Computed values

We ran BEEF-vdW on orthorhombic V<sub>2</sub>CrCN<sub>2</sub> (Fmmm, orthorhombic) (under biaxial strain of -1% in the (001) plane) and found that its density of electronic states g(E) within roughly 0.4 eV on either side of the Fermi level is 0.720 states/eV per atom and its largest on-site spin moment is 1.422 μB.